Simulation summary

Calculations on the ZnAu2Mg3 (100) surface (space group #65) with DFT-r2SCAN yield a surface energy of 0.89 J/m2.
With r²SCAN+rVV10, we obtain for the TlAu2Sc2 (111) surface (space group #127) a surface energy of 1.41 J/m2.
With DFT-r2SCAN, we obtain for the (20-3) surface of ScRh16Pt7 (space group Cm) a surface energy of 2.42 J/m2.
Calculations on the C15 Laves phase Pt2Ba (311) surface with DFT-r2SCAN yield a surface energy of 0.94 J/m2.
Calculations on the hcp Ag (0001) surface (space group #194) with DFT-r2SCAN yield a surface energy of 0.92 J/m2. As measured, Ag (Fm-3m) has a mean surface energy of 1.14 J/m² (crystal-vapour).
Calculations on the Y15RuO32 (20-1) surface (space group #8) with DFT-r2SCAN (remark: may be polar) yield a surface energy of 1.18 J/m2.
With DFT-r2SCAN, we obtain for the Co21Mn2B6 (100) surface (space group #225) a surface energy of 2.53 J/m2.
With r²SCAN+rVV10, we obtain for the MgCa2TeO6 (10-1) surface (space group #14) a surface energy of 1.70 J/m2.
Calculations on the In2IrCa (010) surface (space group #63) with DFT-r2SCAN yield a surface energy of 0.79 J/m2.
With r²SCAN+rVV10, we obtain for the LiN2 (11-20) surface (space group #194) a surface energy of 0.60 J/m2.
Calculations on the Sn3Pr (111) surface (space group #221) with r²SCAN+rVV10 yield a surface energy of 0.66 J/m2.
With r²SCAN+rVV10, we obtain for the 1T-NiTe2 (0001) surface (space group #164) (treated as non-magnetic) a surface energy of 0.32 J/m2.
With r²SCAN+rVV10, we obtain for the Ce2SeS (110) surface (space group #123) a surface energy of 0.77 J/m2.
With r²SCAN+rVV10, we obtain for the LiNbO3-type ReLiO3 (01-15) surface a surface energy of 1.36 J/m2.
Calculations on the wurtzite-kesterite SnZnAg2S4 (010) surface with DFT-r2SCAN yield a surface energy of 0.28 J/m2.
Calculations on the (111) surface of SnSi15F64 (space group P-43m) with r²SCAN+rVV10 yield a surface energy of 0.13 J/m2.